Crystal  Space group  System  Functional  Result
magnesium lead selenide (Mg₂PbSe₄)  I4̄2m, tetragonal  -  r²SCAN  lowest ω_opt(Γ) (< 0 if imaginary) 66.22 cm^-1
ZrGa2-type TiAl₂  -  -3% biaxial strain in the (100) plane  rev-vdW-DF2  lowest ω_opt(Γ) (< 0 if imaginary) 207.7 cm^-1
MgPt₂In intermetallic  I4/mmm, tetragonal  +3% biaxial strain in the (001) plane, other dimensions held  SevenNet-l3i5 (machine-learned potential)  lowest ω_opt(Γ) (< 0 if imaginary) 77.03 cm^-1
elpasolite K₂LiAlH₆  -  +1.6% biaxial strain in the (001) plane  r²SCAN  lowest ω_opt(Γ) (< 0 if imaginary) 147.7 cm^-1; orientationally averaged electronic relative permittivity εr,∞ 3.245; long-wavelength index of refraction (isotropic average) 1.802; linear birefringence (e-ray index minus o-ray index) -0.014
In2AlP2As  I-4m2  +1.6% biaxial strain in the (001) plane  GFN1-xTB (tight binding)  lowest ω_opt(Γ) (< 0 if imaginary) 34.22 cm^-1
copper zinc hafnium selenide (Cu₂ZnHfSe₄)  I4̄2m, tetragonal  -  MACE-MPA-0 (machine-learned potential)  lowest ω_opt(Γ) (< 0 if imaginary) 44.02 cm^-1
Mg₂SnGeN₄  I4̄, tetragonal  -  r²SCAN  lowest ω_opt(Γ) (< 0 if imaginary) 204.6 cm^-1; orientationally averaged electronic relative permittivity εr,∞ 5.164; long-wavelength index of refraction (isotropic average) 2.272; linear birefringence (e-ray index minus o-ray index) 0.088
VPSe  Immm  on the lattice of NbPSe  GGA-PBEsol  lowest ω_opt(Γ) (< 0 if imaginary) 125.5 cm^-1
HgZn3SeTe3  Pmm2  +1.12% shear strain between [100] and [010]  Stillinger-Weber (force field)  lowest ω_opt(Γ) (< 0 if imaginary) 46.61 cm^-1
HfSiO4  P63mc  -  GAM  lowest ω_opt(Γ) (< 0 if imaginary) 21.45 cm^-1
nickel zirconium fluoride (NiZrF₆)  Fm3̄m, cubic  -1.5% biaxial strain in the (001) plane  HSE  lowest ω_opt(Γ) (< 0 if imaginary) -70.75 cm^-1
NaZnSeH  R3̄m, rhombohedral  +1.5% biaxial strain in the (11-20) plane  r²SCAN  lowest ω_opt(Γ) (< 0 if imaginary) 47.17 cm^-1; orientationally averaged electronic relative permittivity εr,∞ 4.579; long-wavelength index of refraction (isotropic average) 2.140